First-principles data

monoclinic AgCu2Sc3Se6 (#10); r2SCAN meta-GGA; D_calc: 5.49 g cm⁻³; decomposition energy (negative if stable): 21 meV atom⁻¹; crystal binding energy relative to isolated atoms: 4.43 eV atom⁻¹
orthorhombic SmNiC2 (#38); r2SCAN meta-GGA; D_calc: 7.59 g cm⁻³; decomposition energy (negative if stable): -71 meV atom⁻¹; density of states at the Fermi level: 0.34 per eV per atom
tetragonal Cu2BeGe2Si3As8 (#81); HSE06 hybrid DFT; D_calc: 4.84 g cm⁻³; decomposition energy (negative if stable): 27 meV atom⁻¹
trigonal Ga2Al (#164); r2SCAN meta-GGA; D_calc: 5.42 g cm⁻³; decomposition energy (negative if stable): 112 meV atom⁻¹; crystal binding energy relative to isolated atoms: 2.98 eV atom⁻¹; density of states at the Fermi level: 0.37 per eV per atom
monoclinic TaWO5 (#15); r2SCAN+U; D_calc: 8.67 g cm⁻³; decomposition energy (negative if stable): 29 meV atom⁻¹
trigonal Mg3Al13O2 (#164); r2SCAN meta-GGA; D_calc: 2.82 g cm⁻³; decomposition energy (negative if stable): 63 meV atom⁻¹; crystal binding energy relative to isolated atoms: 3.79 eV atom⁻¹; density of states at the Fermi level: 0.29 per eV per atom
Ag7Mg3Co7Pt3Au6O26 (R3); r2SCAN+U; D_calc: 9.32 g cm⁻³; decomposition energy (negative if stable): -3 meV atom⁻¹
trigonal CuBe3AlO5 (#156); r2SCAN+U; D_calc: 4.09 g cm⁻³; decomposition energy (negative if stable): 12 meV atom⁻¹
Fe2CoNi (P2/m); r2SCAN meta-GGA; D_calc: 8.32 g cm⁻³; decomposition energy (negative if stable): 46 meV atom⁻¹; crystal binding energy relative to isolated atoms: 4.80 eV atom⁻¹; density of states at the Fermi level: 0.42 per eV per atom
La3Sc2Ga3O12 garnet; r2SCAN meta-GGA; D_calc: 5.67 g cm⁻³; decomposition energy (negative if stable): -36 meV atom⁻¹; crystal binding energy relative to isolated atoms: 6.35 eV atom⁻¹
orthorhombic ZnAlSbTe (#31); r2SCAN+rVV10; D_calc: 4.95 g cm⁻³; decomposition energy (negative if stable): 9 meV atom⁻¹; crystal binding energy relative to isolated atoms: 3.06 eV atom⁻¹
monoclinic AgAuSiSe3 (#9); r2SCAN+rVV10; D_calc: 6.50 g cm⁻³; decomposition energy (negative if stable): 83 meV atom⁻¹
HgCd3As2Br2 (Pmma); r2SCAN+rVV10; D_calc: 5.91 g cm⁻³; decomposition energy (negative if stable): 26 meV atom⁻¹; crystal binding energy relative to isolated atoms: 2.18 eV atom⁻¹
tetragonal Sr2AgInAs2H2 (#115); r2SCAN meta-GGA; D_calc: 5.59 g cm⁻³; decomposition energy (negative if stable): 37 meV atom⁻¹; crystal binding energy relative to isolated atoms: 3.10 eV atom⁻¹
C15b CaMgNi4; r2SCAN meta-GGA; D_calc: 5.93 g cm⁻³; decomposition energy (negative if stable): 7 meV atom⁻¹; crystal binding energy relative to isolated atoms: 3.87 eV atom⁻¹; density of states at the Fermi level: 0.71 per eV per atom
rhombohedral Li4Ta3NbO12 (#146); r2SCAN meta-GGA; D_calc: 6.75 g cm⁻³; decomposition energy (negative if stable): 1 meV atom⁻¹; crystal binding energy relative to isolated atoms: 6.44 eV atom⁻¹
GdFeNi4 (P6/mmm); r2SCAN meta-GGA; D_calc: 9.01 g cm⁻³; decomposition energy (negative if stable): 16 meV atom⁻¹; crystal binding energy relative to isolated atoms: 4.80 eV atom⁻¹; density of states at the Fermi level: 0.65 per eV per atom
rhombohedral Tm6TaO12 (#148); r2SCAN meta-GGA; D_calc: 9.42 g cm⁻³; decomposition energy (negative if stable): 19 meV atom⁻¹; density of states at the Fermi level: 0.43 per eV per atom
Th3P4-type La3S4; r2SCAN meta-GGA; D_calc: 5.39 g cm⁻³; decomposition energy (negative if stable): 25 meV atom⁻¹; crystal binding energy relative to isolated atoms: 5.84 eV atom⁻¹; density of states at the Fermi level: 0.94 per eV per atom; vs experiment: density = 5.44 g/cm³ (x-ray), cohesive energy = 971.2 kcal/mol
rhombohedral RbGeF3 (#160); r2SCAN meta-GGA; D_calc: 3.61 g cm⁻³; crystal binding energy relative to isolated atoms: 4.03 eV atom⁻¹
double perovskite Sr2YBiO6; r2SCAN meta-GGA; D_calc: 6.36 g cm⁻³; decomposition energy (negative if stable): -47 meV atom⁻¹; crystal binding energy relative to isolated atoms: 5.35 eV atom⁻¹
LaY(BF4)6 (R-3); r2SCAN meta-GGA; D_calc: 2.65 g cm⁻³; decomposition energy (negative if stable): 29 meV atom⁻¹; crystal binding energy relative to isolated atoms: 5.45 eV atom⁻¹
monoclinic Na2InGaGe4 (#9); r2SCAN meta-GGA; D_calc: 4.84 g cm⁻³; decomposition energy (negative if stable): 15 meV atom⁻¹; crystal binding energy relative to isolated atoms: 3.03 eV atom⁻¹
Ac3RhO7 (Cmcm); r2SCAN meta-GGA; D_calc: 8.67 g cm⁻³; decomposition energy (negative if stable): 28 meV atom⁻¹; crystal binding energy relative to isolated atoms: 6.02 eV atom⁻¹